DFT results

HSE06+D3 predicts that Sn₂Sb₂O₃F₁₂ in R3̄c, no. 167 has a volume of 13 Å³/atom.